Computed values

ScSnIO6 in P312
functional: mBJ
median energy of optical excitations: 6.223 eV

TiCoNi2 in P4/mmm, on the lattice of TiNi2Pd
functional: SevenNet-0 (machine-learned potential)
remark: doubtful: it relaxed to a cell whose proportions differ from the given one's by over 8%
C44: 70.74 GPa
isotropic Poisson ratio (VRH): 0.380
speed of sound (longitudinal, polycrystalline): 5.126 km s⁻¹
S-wave velocity of the polycrystalline material: 2.257 km s⁻¹
Debye temperature from elastic constants: 323.9 K